Simulation summary

Crystal	Symmetry	Case	Functional	Mean distance to the nearest neighbour [Å]	Distance between the film's outermost nuclei [Å]	Shortest distance between two atoms [Å]
GeNiPdSi	#31	(1 0 0) face, film thickness 3.5 Å	GGA-PBE	2.271	2.225	2.192